Calculated properties

Calculations on the reaction Hf(NMe2)4 → Hf(NMe2)3* + NMe2* (Hf(NMe2)4 = tetrakis(dimethylamido)hafnium) at a full inhibitor layer of (dimethylamino)trimethylsilane (bound by SiMe3(NMe2) → SiC4H12N* + CH3*; 0.9 per nm²) on adsorbate-free amorphous Al₂O₃ (1.11 nm² supercell) with rev-vdW-DF2//r2SCAN+rVV10 (remark: not checked against measurements; an unconfirmed saddle; one patch of a glass that a learned potential made) yield a transition-state energy (relative to the separated reactants) of 0.63 eV and an activation barrier (from the adsorbed state) of 1.60 eV.